DFT results

According to r²SCAN+rVV10, K3GeTe3 (C2/c) has an electron effective mass of 0.54 m_e.
At the r²SCAN+rVV10 level, CdZnSe2 (Pmn21) shows an electron effective mass of 0.12 m_e.